Computed values

| Compound | Symmetry | Case | Method | Result |
|---|---|---|---|---|
| GeO | R-3m | on the lattice of NiO | WC | calculated energy band gap 0.00 eV |
| TcN | P63/mmc | - | r²SCAN+rVV10 | density of states within about 0.2 eV of the Fermi energy 0.592 states/eV per atom; mean Fermi speed 5.768 10⁵ m/s |